Computed values

- tetragonal AgCu₂NbTe₄ (1 1 1) surface [P4̄2m, no. 111]: r²SCAN+rVV10 (remark: may be polar) surface energy 0.68 J/m²